clean TiN(100) surface, one impact of a neutral 5 eV H atom, normal incidence, impact line 1.08 Å from a top N atom and 1.12 Å from a Ti atom 0.2 Å below the top, slab at 0 K, at peak force on the projectile by r2SCAN+rVV10 on r2SCAN geometries (remark: not checked against measurements; one trajectory, not a mean; leaves out the loss to the electrons, which may be larger) => potential energy with respect to the substrate at rest and the projectile at infinite separation 3.90 eV